{"formula": "(0 1 0) InAlSe2 surface", "sg": "P-1", "case": "d_slab = 15.1 Å", "xc": "DFT-HSE06", "conduction band minimum below the vacuum level [eV]": 3.93}
{"formula": "V2FeGa", "sg": "Ama2", "case": "neutral Fe-on-vanadium antisite defect (site 1 of 2), 32-atom supercell", "xc": "DFT-r2SCAN", "average nearest-neighbor outward relaxation at the defect site [Å]": -0.009, "largest host-atom relaxation distance [Å]": 0.057}
{"formula": "(1 0 0) ScPd2Cu surface", "sg": "I4/mmm", "case": "d_slab = 8.0 Å", "xc": "DFT-PBEsol", "γ_surf [J/m^2]": 1.83}
{"formula": "(1 1 0) Mg3PtAu2 surface", "sg": "P4/mmm", "case": "d_slab = 9.0 Å", "xc": "DFT-HSE06", "remark": "doubtful: it includes the strain energy of another functional's geometry", "γ_surf [J/m^2]": 1.01}